DFT results

Calculations on a (100)-oriented Ta₂Ni₃ surface (P4/nmm) (7.8 Å thick film) with r²SCAN yield a density of states within about 0.2 eV of the Fermi level of 0.896 states/eV per atom.
Calculations on a (010) film of VMo2 (about 11 Å thick ({110} on the underlying cubic axes), with Cr for the outermost V) with HSE06 yield a density of states within about 0.2 eV of the Fermi level of 0.555 states/eV per atom.
Calculations on a neutral Mg-on-Sn antisite in Mg7InSn2 (I4/mmm) (30-atom cell) with r²SCAN yield a density of states within about 0.4 eV of the Fermi level of 0.276 states/eV per atom.
Calculations on a (112̄0)-oriented Fe₂CoNi surface (R3m) (4.9 Å thick film) with HISS (remark: doubtful: the cells may differ in a second way, such as a distortion that only some of them made, so their differences needn't come from the stated change) yield a work function of 3.91 eV.
With HSE06+D3, we obtain for a freestanding sheet of PdSe₆I₂ (P1̄) (4 ML) a calculated smallest direct gap of 1.753 eV.
With HSEsol+SOC, we obtain for an In_Al (q = 0) center (next to 10 Al and 2 In) in InAl₈ (I4/mmm) (27-atom simulation cell) (remark: doubtful) a density of states within about 0.4 eV of the Fermi level of 0.394 states/eV per atom.
With r²SCAN, we obtain for a (101̄0)-oriented Ga₆SbAs₅ surface (P31m) (18.2 Å thick film) a mean distance to the nearest neighbour of 2.456 Å, a distance between the film's outermost nuclei of 16.71 Å and a shortest distance between two atoms of 2.388 Å.
With PBEsol, we obtain for ordered Li₃As₀.₅Sb₀.₅ (P6̄m2) a hole mass (harmonic mean over directions) of 0.407 m_e, a shear modulus (Hill average) of 26.64 GPa, a Young's modulus (Hill average) of 62.86 GPa, an elastic constant C11 of 80.56 GPa and an elastic constant C12 of 19.64 GPa.
With vdW-DF2, we obtain for a (112̄0)-oriented iridium trioxide surface (R3̄c) (4.8 Å thick film) a density of states within about 0.2 eV of the Fermi level of 0.466 states/eV per atom.
With r²SCAN, we obtain for WTiO₄ (I4̄m2) (remark: doubtful: a reported test of magnetic order or of stability may not show what is said of it) a density of states within about 0.4 eV of the Fermi level of 0.322 states/eV per atom.
With PBEsol, we obtain for FeCoB2 (Amm2) a lattice constant a of 3.001 Å, a lattice constant b of 2.812 Å and a lattice constant c of 7.242 Å.
With HSE06, we obtain for ZrTiCu (P4/nmm) a density of states within about 0.2 eV of the Fermi level of 0.446 states/eV per atom.
With vdW-DF-C09, we obtain for a freestanding sheet of scandium monochloride (R3̄m) (2 ML) a work function of 4.48 eV.
Calculations on a (101) slab of LaYAu₄ (approximately 10 Å thick, with Pd on the outermost Au sites) with PBEsol yield a calculated band gap of 0.00 eV.
With r²SCAN+rVV10, we obtain for a Zn_In center in InSnSb (P3m1) (sublattice concentration 1/9) (remark: doubtful: it includes the strain energy of another functional's geometry) a substitution energy of 0.45 eV.
With r²SCAN, we obtain for the (001) surface of Au2CuSn4 (C2/m) (11.7 Å film) a density of states within about 0.2 eV of the Fermi level of 0.369 states/eV per atom.
Calculations on the (100) surface of Ba2SnBi2 (P4/mbm) (12.6 Å film) with HSE06 (remark: doubtful: it includes the strain energy of another functional's geometry) yield a surface energy of 0.36 J/m2.
With PBEsol, we obtain for Ta₄SnC₂As (P6̄m2) a density of states within about 0.4 eV of the Fermi level of 0.392 states/eV per atom.
With HSE06, we obtain for a (100) slab of Fe₃Ir₈ (~8 Å slab cut parallel to {510} of the cubic parent structure, with Co occupying the outermost Ir sites) (remark: doubtful) a work function of 4.84 eV.
Calculations on Y2Ir4GeSi3 (P-4m2) with HSE03 yield a density of states within about 0.4 eV of the Fermi level of 0.401 states/eV per atom.
With LDA, we obtain for a sheet of HfTiS4 (C2/m) (3 layers) an ionization energy of 6.21 eV.
With HSE06, we obtain for a (001)-oriented BaPd₄B surface (Pnma) (17.9 Å thick film) a work function of 2.80 eV.
Calculations on the (010) surface of HfO2 (Pmn21) (10.2 Å film) with MACE-MPA-0 (machine-learned potential) yield a surface energy of 0.63 J/m2.
Calculations on the (100) surface of BaZnO2 (Pnma) (14.9 Å film) with PBEsol+D3(BJ) yield an ionization energy of 2.46 eV.